Simulation summary

At the r²SCAN level, the (110) surface of ScHfAg4 (P4/mmm) (9.9 Å film) shows a vacuum work function of 4.3 eV. According to r²SCAN, a neutral Cd-on-Zn antisite in Cd5ZnSe2Te4 (P3m1) (48-atom cell) has a theoretical largest eigenvalue gap in the neighborhood of the Fermi level of 0.767 eV and a theoretical E_LUMO − E_HOMO of 0.767 eV. According to r²SCAN, a neutral Ag vacancy (site 4 of 4) in Ag9In2Ga (P4/mmm) (24-atom cell) (remark: doubtful) has a D(E) averaged from about 0.4 eV below to about 0.4 eV above E_F of 0.332 states/eV per atom. According to rVV10, CrSeBr (P3m1, no. 156) has a formation energy of -0.7 eV atom⁻¹. According to HSE06, a neutral Sc-on-Mg antisite in Mg2ScAu4Al (R-3m) (32-atom cell) has a D(E) averaged from about 0.4 eV below to about 0.4 eV above E_F of 0.300 states/eV per atom. According to r²SCAN, a neutral missing Ti atom (next to 8 Ti) in Ti3Ag2 (I4/mmm, no. 139) (25-atom cell) has a mean outward NN displacement Δr around the defect of -0.249 Å and a greatest distance moved by any host atom of 0.259 Å. At the HSE06 level, AgNbSe3 (100) (Cmcm, no. 63) (3.5 Å film) (remark: doubtful: it includes the strain energy of another functional's geometry) shows a γ_surf of 0.4 J m⁻². At the r²SCAN level, a neutral missing Ir atom in Fr4IrO4 (C2/m, no. 12) (36-atom cell, from the pure elements) (remark: not the ground state; doubtful) shows a formation energy of 6.3 eV. According to HSE06, ZnPbF6 (10-10) (R-3, no. 148) (7.6 Å film) has a theoretical smallest valence-to-conduction band gap at the same k-point of 2.654 eV. At the PBEsol level, Lu4Te3O4 (C2/m, no. 12) shows a volume per atom of 19 Å³/atom. According to MACE-MPA-0 (machine-learned potential), Hf4Mn2FeCo5 (C2/m, no. 12) has a K_0 of 167 GPa. At the BLYP level, a Bi dopant on a Sn site (site 2 of 4) in Au6CuInSn8 (P-3m1, no. 164) (1 in 24) (remark: doubtful: it includes the strain energy of another functional's geometry) shows a substitution energy E_sub of 0.1 eV. At the r²SCAN level, a Ca dopant on a K site in CsKIn2Pb2 (P4mm, no. 99) (1 in 4) (remark: doubtful) shows a D(E) averaged from about 0.4 eV below to about 0.4 eV above E_F of 0.207 states/eV per atom. According to r²SCAN+D3(BJ), Bi8Se5S (C2/m) (remark: doubtful: it includes the strain energy of another functional's geometry) has a mixing energy relative to Bi4Se3 and Bi4S3 in the R-3m structure of -1.307 meV atom⁻¹. According to PBEsol+DMFT, Ru3Ir3Co (R3m) has a largest long-lived d-shell local moment in the paramagnetic state of 0.593 μB, a maximum instantaneous local moment of a d shell of 1.584 μB and a QP mass enhancement of 1.376. According to PBEsol, Ti2CrIr (Fm-3m, no. 225) has a volume per atom of 14 Å³/atom. According to r²SCAN, MgNb2Ir2 (P4/mbm, no. 127) has a volume per atom of 17 Å³/atom. According to HSE06, a neutral missing Se atom (site 2 of 3) in a sheet of WMoSSe3 (36-atom cell, from the pure elements) has a formation energy of 2.9 eV. At the r²SCAN level, Ti4CoPd (101) (P4/mmm, no. 123) (11.4 Å film) shows a vacuum work function of 3.3 eV. At the PBEsol level, Sc2InGa2N5 (C2/m, no. 12) shows a volume per atom of 11 Å³/atom. According to PBEsol, the (110) surface of TaVRuAl (F-43m) (6.6 Å film) has a vacuum work function of 4.7 eV. At the MS0 level, Ti4Pd4Zn (I4/mmm, no. 139) shows a D(E) averaged from about 0.2 eV below to about 0.2 eV above E_F of 0.783 states/eV per atom. According to r²SCAN, a neutral missing P atom (site 3 of 5) in InAl5P5Sb (Cm, no. 8) (36-atom cell) has a net spin magnetic moment per cell of 0.996 μB and a largest single-site spin moment (m_max) of 0.110 μB. According to r²SCAN+SOC, a Si dopant on an Al site in WAl12 (Im-3, no. 204) (1 in 24) (remark: doubtful) has a substitution energy E_sub of 0.2 eV. At the r²SCAN+D3(BJ) level, a two-dimensional (2D) nanosheet of RhTeBr (P3m1, no. 156) (2 layers) shows a theoretical smallest valence-to-conduction band gap at the same k-point of 1.142 eV. According to r²SCAN, Hf3TiV2Ta4C10 (Pm, no. 6) has a theoretical band-gap energy of 0.0 eV. According to BEEF-vdW, Hf2Zr4TiN7 (Cm, no. 8) has a D(E) averaged from about 0.4 eV below to about 0.4 eV above E_F of 0.350 states/eV per atom. At the MACE-MPA-0 (machine-learned potential) level, Zr4V8W4CN7 (Fmm2, no. 42) shows an isotropic aggregate V_S of 3.292 km/s and a θ_D^el of 478.9 K. According to HSE06, a Mo dopant on a vanadium site in NaAgV2O4F4 (P2/c, no. 13) (1 in 8) has a cell parameter a of 10.44 Å, a unit cell dimension b of 5.991 Å, a length of lattice vector c of 4.995 Å, a ⟨d⟩ from the doped site to its 5 NNs of 1.847 Å and a per-atom volume change ΔV/V_0 of 1.423 %. According to r²SCAN+rVV10, alpha-NiMoO4 (remark: doubtful: it includes the strain energy of another functional's geometry) has a formation energy of -1.9 eV atom⁻¹. In the lab, NiMoO4 (C2/m) shows a formation enthalpy of -251.3 kcal/mol, or -1.816 eV/atom (298 K). According to HSE06, a neutral Pd antisite on the Te site in Pd7Te (Fm-3m, no. 225) (32-atom cell) has a D(E) averaged from about 0.4 eV below to about 0.4 eV above E_F of 1.032 states/eV per atom. At the PBEsol+DMFT level, Pt2PdNi5 (R3m, no. 160) shows a largest long-lived d-shell local moment in the paramagnetic state of 0.543 μB and a maximum instantaneous local moment of a d shell of 1.062 μB.